First-principles data

Sb3Te2S8 (C2/m, No. 12); r2SCAN+rVV10; position of the reflectivity dip: 490 nm; R at the reflectance dip: 40 %
Ni3Ge2S2 (R-3m, No. 166); r²SCAN; position of the reflectivity dip: 460 nm; R at the reflectance dip: 46 %
TmAlGe (Cmcm); r²SCAN; position of the reflectivity dip: 520 nm; R at the reflectance dip: 50 %
MgZrIr2 (P4/mmm, No. 123); r²SCAN; position of the reflectivity dip: 410 nm; R at the reflectance dip: 39 %
SrZnAl (P-6m2, No. 187); r²SCAN; position of the reflectivity dip: 480 nm; R at the reflectance dip: 26 %
Sc2SiAs (Cmcm, No. 63); r²SCAN; position of the reflectivity dip: 660 nm; R at the reflectance dip: 39 %
BaCaPd2P2 (P-3m1, No. 164); r²SCAN; position of the reflectivity dip: 510 nm; R at the reflectance dip: 31 %
WMoNi2P4 (P-6m2, No. 187); r²SCAN; position of the reflectivity dip: 740 nm; R at the reflectance dip: 46 %
Ni4Al3Si (P4/mmm, No. 123); r²SCAN; position of the reflectivity dip: 670 nm; R at the reflectance dip: 35 %
Ba2Mg4AgGe3 (P-4m2, No. 115); r²SCAN; position of the reflectivity dip: 580 nm; R at the reflectance dip: 38 %
TiPt3Al (C2/c, No. 15); r²SCAN; position of the reflectivity dip: 430 nm; R at the reflectance dip: 49 %
SrRhIr2Ga4 (R-3m, No. 166); r²SCAN; position of the reflectivity dip: 430 nm; R at the reflectance dip: 42 %
Y6Mg23Ga (Fm-3m, No. 225); r²SCAN; position of the reflectivity dip: 690 nm; R at the reflectance dip: 63 %
Sr2PbGe2 (Cmmm, No. 65); r²SCAN; position of the reflectivity dip: 580 nm; R at the reflectance dip: 37 %
CaRh4Si3 (P4/mmm, No. 123); r²SCAN; position of the reflectivity dip: 700 nm; R at the reflectance dip: 52 %
NbRh2Pd2 (Cmcm, No. 63); r²SCAN; position of the reflectivity dip: 650 nm; R at the reflectance dip: 62 %
Zr5CuSn3 (P63/mcm); r²SCAN; position of the reflectivity dip: 700 nm; R at the reflectance dip: 45 %
Sc4Pt3Zn (R-3m, No. 166); r²SCAN; position of the reflectivity dip: 450 nm; R at the reflectance dip: 24 %
Sc3Co2Ni (P4/mmm, No. 123); r²SCAN; position of the reflectivity dip: 560 nm; R at the reflectance dip: 41 %
Sc4Pt3In (P4/mmm, No. 123); r²SCAN; position of the reflectivity dip: 450 nm; R at the reflectance dip: 27 %
AcRePO (P4/nmm, No. 129); r²SCAN; position of the reflectivity dip: 440 nm; R at the reflectance dip: 17 %
Sr3Ga2Al3 (P63/mmc); r²SCAN; position of the reflectivity dip: 690 nm; R at the reflectance dip: 51 %
Sc4Te5S (C2/m, No. 12); r2SCAN+rVV10; position of the reflectivity dip: 440 nm; R at the reflectance dip: 30 %
Rb5Au2Te (I4/mcm, No. 140); r²SCAN; position of the reflectivity dip: 660 nm; R at the reflectance dip: 8 %
RhAg2Zn3 (Cmmm, No. 65); r²SCAN; position of the reflectivity dip: 440 nm; R at the reflectance dip: 41 %
Hf2TaSn (P4/mmm, No. 123); r²SCAN; position of the reflectivity dip: 510 nm; R at the reflectance dip: 45 %
Sc2RhAu (P4/mmm, No. 123); r²SCAN; position of the reflectivity dip: 470 nm; R at the reflectance dip: 27 %
SrIrAl (Pbcm, No. 57); r²SCAN; position of the reflectivity dip: 670 nm; R at the reflectance dip: 49 %
La2Al3Ge (Pmm2, No. 25); r²SCAN; position of the reflectivity dip: 490 nm; R at the reflectance dip: 44 %
Ti2MnPtC (P4/mmm, No. 123); r²SCAN; position of the reflectivity dip: 460 nm; R at the reflectance dip: 45 %
HfZr3Zn4 (P4/mmm); r²SCAN; position of the reflectivity dip: 410 nm; R at the reflectance dip: 49 %
Sr2PdGa10 (I4/mmm, No. 139); r²SCAN; position of the reflectivity dip: 740 nm; R at the reflectance dip: 54 %